Simulation summary

| compound | symmetry | system | theory | remark | result | measured |
|---|---|---|---|---|---|---|
| C3H3BrN2O3 | P21/m | +0.5% biaxial strain in the (100) plane | rVV10 | - | average volume per atom 11.8 Å³/atom | - |
| NiPtCuAl5 | P4mm | - | PBEsol+DMFT | - | theoretical bandgap energy 0.00 eV | - |
| chalcopyrite MgGeP₂ | - | under an applied pressure of 1.5 GPa | DFT (LDA) | - | theoretical bandgap energy 1.18 eV | MgGeP2 (sphalerite, F-43m) at ambient pressure: band gap 2.0 eV |
| Cs2NaLi2Br5 | P-1 | - | DFT-PBEsol | - | CBM effective mass 0.38 m_e | - |
| IrMnZr | No. 74 | - | DFT-PBEsol | - | average volume per atom 15.4 Å³/atom | - |
| Li2MgPbS4 | I-4 | - | PET-MAD-S 1.6 (machine-learned potential) | - | lowest zone-center optical phonon frequency (negative if imaginary) 102.4 1/cm | - |
| C6H11NS5 | P1 | - | r²SCAN+D3(BJ) | - | average volume per atom 11.7 Å³/atom | - |
| Ba₃Fe₃Si₂TaO₁₄ | No. 150 | FM configuration | DFT-r2SCAN | - | maximum local spin moment 3.750 μB | - |
| LiKSe | No. 129 | - | MS2 | doubtful | reciprocal of the direction-averaged inverse hole effective mass 1.078 m_e | - |
| PtY₂ | No. 62 | (100) biaxial strain, ε = +2% | DFT-PBEsol | - | near-Fermi-level density of states (DOS, window half-width ≈ 0.4 eV) 0.931 states/eV per atom; strain energy Es 6.374 meV per atom; avg. in-plane stress (+ = tension) 2.248 GPa | - |
| WIn₆O₁₂ | No. 148 | (112̄0) biaxial strain, ε = -0.75% | DFT-HSE06 | - | ε⊥ (normal to the (112̄0) plane) 0.785 % | - |
| CuCo₇N₂ | No. 123 | - | DFT-PBEsol | - | ΔEf -0.04 eV atom⁻¹ | - |
| MnAgO₂ | No. 2 | - | PET-OMat-S (machine-learned potential) | - | bulk modulus B 107 GPa | - |
| In5AlP4Sb2 | Pmm2 | - | DFT-PBEsol | - | average volume per atom 27.3 Å³/atom | - |
| Hf6ScGaN | P3m1 | - | r²SCAN-L | - | average volume per atom 19.4 Å³/atom | - |
| CuNi₂Pd₄Co | No. 99 | (001) biaxial strain, ε = +2% | DFT-PBEsol | - | a-axis lattice constant 2.725 Å; c-axis length 13.88 Å; volumetric mass density 10.73 g/cm3; ⟨dNN⟩ 2.583 Å; minimum distance from Pd to its nearest neighbors 2.574 Å; longest center-to-vertex distance in the Pd coordination polyhedron 2.725 Å | - |
| AsCl₃ | No. 148 | under an applied pressure of 2 GPa | G0W0+BSE | - | lowest direct exciton binding energy 0.962 eV; lowest bright exciton energy 4.856 eV; BSE refractive index at 589 nm 1.988 | - |
| BiBaS₃ | No. 221 | - | HSE12 | - | ν_VRH 0.278; longitudinal acoustic velocity (polycrystalline average) 4.327 km s⁻¹; aggregate shear-wave velocity VS 2.399 km s⁻¹; Debye temperature from elastic constants 262.5 K | - |
| AuPd₂Te₆ | No. 162 | P3̄1m-type order, 33% pairs of dissimilar atoms | DFT-HSE06 | - | theoretical bandgap energy 0.00 eV | - |
| MgCaPF | No. 129 | - | r²SCAN+rVV10 | doubtful | reciprocal of the direction-averaged inverse hole effective mass 0.684 m_e | - |
| AlGa₄P₂As₃ | No. 44 | - | DFT-HSE06 | - | theoretical lowest direct band-gap energy E_dir 2.041 eV; 50th-percentile optical transition energy 5.162 eV | - |
| Ag₂Mg₂Sr₃Sb₄ | No. 164 | - | DFT-r2SCAN | - | ΔEf -0.90 eV atom⁻¹ | - |
| BaHTeI | P63mc | - | DD-PBE0 | - | theoretical bandgap energy 3.93 eV | - |
| Pb₆Ir₇Y₄ | No. 229 | - | DFT-r2SCAN | - | near-Fermi-level density of states (DOS, window half-width ≈ 0.4 eV) 0.374 states/eV per atom; G_VRH 73.10 GPa; Young's modulus E in the Hill approximation 186.6 GPa; elastic constant C11 241.1 GPa; elastic constant C12 88.31 GPa; elastic constant C44 71.00 GPa | - |